Simulation summary

Task: estimate the MS0 result for C5H12N2S [P2_1/c, monoclinic] (at 0.5 GPa).
Answer: calculated band-gap energy 4.4 eV